Simulation summary

- Ru (P63/mmc), adsorbed atomic F on the (0001) surface, unreconstructed, with the B step (close-packed, with a triangular microfacet), on the vicinal (01-19) surface with terraces 10.5 Å wide on average, between A and B steps in turn, one F per 8.1 Å of step, with F in the terrace's middle, in an fcc hollow, bonded to 3 Ru of the terrace: DFT-PBEsol (remark: converged only to about 0.04 eV) change in the work function from the clean surface's 0.07 eV
- cubic copper (Fm-3m, cubic), H adatom on the (111) surface, unreconstructed vicinal (557) surface, close-packed A-type steps (square microfacet), terrace width 12.4 Å, one H per 7.6 Å of step length, H at a mid-terrace fcc hollow site, bound to 3 terrace Cu atoms: DFT-PBEsol (remark: converged only to about 0.04 eV) change in the work function from the clean surface's 0.03 eV